First-principles data

GGA-PBEsol gives random substitution of tungsten by aluminum in Al5W in P6322 (defect-to-lattice-site ratio 6.2:100, corresponding to 38% of the tungsten positions) a d_min(W–W) of 4.82 Å, a shortest W–Al distance of 2.71 Å and a d_min(Al–Al) of 2.69 Å.